{"formula": "SiO2 on 4H-SiC(0001) and (000-1)", "case": "C vacancy with 3 N in place of 3 Si beside it (charge +2; spin moment 1 μB; 3.7 Å into the 4H-SiC from the interface at the Si face (0001) of 4H-SiC; nearest its centre are C at 1.7 Å, Si at 2.1 Å and N at 2.4 Å) in a stack", "xc": "PBEsol on HSE06 geometries", "remark": "atoms' shifts narrowly missed their lab check; one small model of the interface; includes a wider rearrangement of the stack; atoms move off their sites", "C 1s ΔBE due to the defect (initial state, single atom, r = 6.3 Å from the defect centre) [eV]": 0.41}